First-principles data

compound, space group, case, theory, remark, result
Zr2Ge, P4/nmm, "(001) face, 7.7 Å slab", HSE06, -, calculated band gap 0.00 eV
LaAg4Zn, F-43m, "nickel-on-silver substitution (NiAg), substitution level 1/16", r²SCAN, -, lattice constant a 7.836 Å; mean distance from the doped site to its 6 nearest neighbours 2.671 Å; change in volume per atom -1.852 %
ZrRh5Si, P4/mmm, "neutral rhodium-on-silicon antisite defect (RhSi), supercell size: 28 atoms, reference: pure elements", SCAN+rVV10, doubtful: it includes the strain energy of another functional's geometry, defect formation energy 4.76 eV
CoPdNi2, I-4m2, "(100) face, 3.6 Å slab", r²SCAN, -, work function 4.88 eV
LuScB2O6, R-3, "neutral lutetium vacancy (VLu), supercell size: 40 atoms, reference: pure elements", mBEEF, doubtful: it includes the strain energy of another functional's geometry, defect formation energy 15.10 eV
Nb6PtAl, Pm-3, -, HSEsol, -, density of states within about 0.4 eV of the Fermi level 0.986 states/eV per atom
La3BiO7, Cmcm, "calcium-on-lanthanum substitution (CaLa) (7-fold site), substitution level 1/12", PBEsol, doubtful, net spin moment of the cell 0.488 μB; largest spin moment on one atom 0.301 μB
B1 GaN, -, "ruthenium-on-gallium substitution (RuGa), substitution level 1/16", r²SCAN, -, net spin moment of the cell 1.014 μB; largest spin moment on one atom 0.664 μB